Simulation summary

Cu3FeS4 (I-42m), (102) face
functional: r2SCAN meta-GGA
work function Φ: 6.04 eV

I4/mmm Ba2HfS4(001) on R-3 NiTiO3(10-14), fit 2
functional: r2SCAN+rVV10 with HSE06 band edges
valence band offset E_v(Ba2HfS4) − E_v(NiTiO3): 1.43 eV
conduction band offset E_c(Ba2HfS4) − E_c(NiTiO3): -1.11 eV

Pnma NiSi(001) on P-4m2 InGaP2(100) [zincblende (110)]
functional: r2SCAN+rVV10
shortest interatomic distance across the interface: 2.22 Å
interfacial dipole: -0.242 eV

monoclinic BiVO4(110) covered by trigonal SiTe2(0001)
functional: r2SCAN+rVV10
shortest interatomic distance across the interface: 3.23 Å
interfacial dipole: -0.173 eV